formula  functional  remark  energy of reaction with all species adsorbed separately [eV]
the reaction CH2C(O)CHC(CH)O* → CH2C(O)CHC(C)O* + H* on Ru(0001)  r2SCAN+rVV10//rev-vdW-DF2  not checked against measurements  -0.29